DFT results

We ran r2SCAN on tetragonal La2Zn3Ga4Al (P-4m2, no. 115) and found that its 11 component of the elastic stiffness tensor in Voigt notation is 134 GPa, its 12 component of the elastic stiffness tensor in Voigt notation is 36.5 GPa, its 13 component of the elastic stiffness tensor in Voigt notation is 63.9 GPa, its 33 component of the elastic stiffness tensor in Voigt notation is 123 GPa, its 44 component of the elastic stiffness tensor in Voigt notation is 55.3 GPa and its 66 component of the elastic stiffness tensor in Voigt notation is 53.0 GPa.